Crystal  Space group  Theory  Lightness in the CIE L*a*b* color space  Colour parameter a*  CIELAB b*  Chroma C*
InLa<sub>4</sub>SeTe<sub>2</sub>  P2/m, monoclinic  r2SCAN+rVV10  63  1  13  13